First-principles data

Formula; Case; Method; Remark; Result
gaseous Ni(dmap)⁺; triplet, cation of: (1-dimethylamino-2-propoxo)nickel; ωB97X-D3(BJ); -; "internuclear separation R(Ni–O) 1.739 Å; internuclear separation R(Ni–N) 1.975 Å; N–Ni–O angle 95 deg"
gaseous Ni(thd)2; thd: 2,2,6,6-tetramethyl-3,5-heptanedionato; PBE0-D3(BJ); a ground state's spin is unsure; "distance from the central Ni to the ligand O atom 1.852 Å; partial charge on the central Ni from IAO population analysis 1.09 e; QTAIM atomic charge q(Ni) at the central atom 1.18 e"
gaseous Ni(O2CH)2⁺; doublet, cation of: bis(formato)nickel; ωB97X-D3(BJ); -; "nickel–oxygen distance (centre to ligand) 1.871 Å; O-Ni-O bond angle (min.) 69 deg; largest ∠O–Ni–O 180 deg"
gaseous Ni(acac)2; acac: acetylacetonato; PBE0-D3(BJ); a ground state's spin is unsure; "distance from the central Ni to the ligand O atom 1.856 Å; partial charge on the central Ni from IAO population analysis 1.10 e; QTAIM atomic charge q(Ni) at the central atom 1.18 e"
gaseous Ni(dmamp); name: (1-dimethylamino-2-methyl-2-propoxo)nickel; ωB97X-D3(BJ); -; "internuclear separation R(Ni–O) 1.856 Å; internuclear separation R(Ni–N) 2.017 Å; N–Ni–O angle 96 deg"
gaseous Ni(O)H⁺; triplet, rearranged, cation of: hydridooxonickel; ωB97X-D3(BJ); -; "internuclear separation R(Ni–O) 1.692 Å; internuclear separation R(Ni–H) 2.425 Å; H–Ni–O angle 18 deg"